According to detailed balance with unit sticking on optB88-vdW//rev-vdW-DF2, H2 adsorbed on the Mo (321) facet (remark: the same calculation in rev-vdW-DF2 missed its lab check on binding energies) has a log10(k_des/s⁻¹) at 200 °C of 10.6, a log10(k_des/s⁻¹) at 300 °C of 11.3 and a log10(k_des/s⁻¹) at 400 °C of 11.8.